With optB88-vdW//rev-vdW-DF2, we obtain for the reaction CHCHCHCHCH* → CHCHCHCCH* + H* on Cu(111) (remark: not checked against measurements) a ΔE of reaction with adsorbates at infinite separation of 0.45 eV.
With optB88-vdW//rev-vdW-DF2, we obtain for the reaction WBr* + H* → W* + HBr* on Si-terminated tetragonal WSi2(112) (remark: this method puts whole depositions too far uphill) a ΔE of reaction with adsorbates at infinite separation of 2.89 eV.
Calculations on *Ru(OH)F4 → *RuOF4 + *H over Ru(0001) with optB88-vdW//rev-vdW-DF2 (remark: this method puts whole depositions too far uphill) yield a ΔE of reaction with adsorbates at infinite separation of -0.11 eV.
Calculations on CH3CH2C(O)CHCHCHCH* + O* -> CH3CHC(O)CHCHCHCH* + OH* on Ir (111) with r2SCAN+rVV10//rev-vdW-DF2 (remark: not checked against measurements) yield a ΔE of reaction with adsorbates at infinite separation of -0.30 eV.